r²SCAN predicts that Ti2WAl (space group Fm-3m, no. 225) has an ε2 at 0.5 eV excluding the intraband (Drude) term of 12, an ε2 at 0.75 eV excluding the intraband (Drude) term of 20, an ε2 at 1 eV excluding the intraband (Drude) term of 56, an ε2 at 1.25 eV excluding the intraband (Drude) term of 46, an ε2 at 1.5 eV excluding the intraband (Drude) term of 39 and an ε2 at 2 eV excluding the intraband (Drude) term of 26. r²SCAN gives Nd4MgRu (space group F-43m, no. 216) an ε2 at 3 eV excluding the intraband (Drude) term of 14 and an ε2 at 5 eV excluding the intraband (Drude) term of 4.0. r²SCAN gives Ca2Zn2In (space group C2/m, no. 12) an ε2 at 0.5 eV excluding the intraband (Drude) term of 82, an ε2 at 0.75 eV excluding the intraband (Drude) term of 55, an ε2 at 1 eV excluding the intraband (Drude) term of 31, an ε2 at 1.25 eV excluding the intraband (Drude) term of 25, an ε2 at 1.5 eV excluding the intraband (Drude) term of 22 and an ε2 at 2 eV excluding the intraband (Drude) term of 14. r²SCAN gives NbIn (space group P21/m, no. 11) an ε2 at 3 eV excluding the intraband (Drude) term of 20 and an ε2 at 5 eV excluding the intraband (Drude) term of 12. r²SCAN predicts that LaTi2Ir2 (space group I4/mmm, no. 139) has an ε2 at 0.5 eV excluding the intraband (Drude) term of 58, an ε2 at 0.75 eV excluding the intraband (Drude) term of 30, an ε2 at 1 eV excluding the intraband (Drude) term of 25, an ε2 at 1.25 eV excluding the intraband (Drude) term of 24, an ε2 at 1.5 eV excluding the intraband (Drude) term of 26 and an ε2 at 2 eV excluding the intraband (Drude) term of 21. r²SCAN gives Sc4RhZn2Al (space group R-3m, no. 166) an ε2 at 0.5 eV excluding the intraband (Drude) term of 70, an ε2 at 0.75 eV excluding the intraband (Drude) term of 41, an ε2 at 1 eV excluding the intraband (Drude) term of 29, an ε2 at 1.25 eV excluding the intraband (Drude) term of 20, an ε2 at 1.5 eV excluding the intraband (Drude) term of 20 and an ε2 at 2 eV excluding the intraband (Drude) term of 16. r²SCAN gives VCr3 (space group Immm, no. 71) an ε2 at 3 eV excluding the intraband (Drude) term of 27 and an ε2 at 5 eV excluding the intraband (Drude) term of 11. r²SCAN gives AgZn5Ga2 (space group I4/mmm, no. 139) an ε2 at 0.5 eV excluding the intraband (Drude) term of 82, an ε2 at 0.75 eV excluding the intraband (Drude) term of 35, an ε2 at 1 eV excluding the intraband (Drude) term of 40, an ε2 at 1.25 eV excluding the intraband (Drude) term of 48, an ε2 at 1.5 eV excluding the intraband (Drude) term of 48 and an ε2 at 2 eV excluding the intraband (Drude) term of 19. r2SCAN+rVV10 gives LaYTe2 (space group R3m, no. 160) an ε2 at 3 eV excluding the intraband (Drude) term of 4.0 and an ε2 at 5 eV excluding the intraband (Drude) term of 9.9. r²SCAN gives TaRhPt2 (space group P4/mmm, no. 123) an ε2 at 3 eV excluding the intraband (Drude) term of 34 and an ε2 at 5 eV excluding the intraband (Drude) term of 9.9. r²SCAN gives Pd6Zn2P (space group P-62m, no. 189) an ε2 at 0.5 eV excluding the intraband (Drude) term of 100, an ε2 at 0.75 eV excluding the intraband (Drude) term of 69, an ε2 at 1 eV excluding the intraband (Drude) term of 31, an ε2 at 1.25 eV excluding the intraband (Drude) term of 21, an ε2 at 1.5 eV excluding the intraband (Drude) term of 15 and an ε2 at 2 eV excluding the intraband (Drude) term of 13. r²SCAN predicts that Pt4CuGa (space group C2/m) has an ε2 at 3 eV excluding the intraband (Drude) term of 11 and an ε2 at 5 eV excluding the intraband (Drude) term of 6.3. r²SCAN predicts that Y2Rh2Al (space group Immm, no. 71) has an ε2 at 0.5 eV excluding the intraband (Drude) term of 68, an ε2 at 0.75 eV excluding the intraband (Drude) term of 49, an ε2 at 1 eV excluding the intraband (Drude) term of 29, an ε2 at 1.25 eV excluding the intraband (Drude) term of 19, an ε2 at 1.5 eV excluding the intraband (Drude) term of 15 and an ε2 at 2 eV excluding the intraband (Drude) term of 15. r²SCAN gives MgAg8Al2 (space group C2/m) an ε2 at 0.5 eV excluding the intraband (Drude) term of 80, an ε2 at 0.75 eV excluding the intraband (Drude) term of 44, an ε2 at 1 eV excluding the intraband (Drude) term of 30, an ε2 at 1.25 eV excluding the intraband (Drude) term of 20, an ε2 at 1.5 eV excluding the intraband (Drude) term of 12 and an ε2 at 2 eV excluding the intraband (Drude) term of 8.6. r2SCAN+rVV10 predicts that Sn6TeSe2S3 (space group C2/m) has an ε2 at 0.5 eV excluding the intraband (Drude) term of 5.0, an ε2 at 0.75 eV excluding the intraband (Drude) term of 8.7, an ε2 at 1 eV excluding the intraband (Drude) term of 11, an ε2 at 1.25 eV excluding the intraband (Drude) term of 14, an ε2 at 1.5 eV excluding the intraband (Drude) term of 20 and an ε2 at 2 eV excluding the intraband (Drude) term of 27. r²SCAN gives MnPdAu2 (space group I-4m2) an ε2 at 0.5 eV excluding the intraband (Drude) term of 32, an ε2 at 0.75 eV excluding the intraband (Drude) term of 18, an ε2 at 1 eV excluding the intraband (Drude) term of 17, an ε2 at 1.25 eV excluding the intraband (Drude) term of 14, an ε2 at 1.5 eV excluding the intraband (Drude) term of 18 and an ε2 at 2 eV excluding the intraband (Drude) term of 16.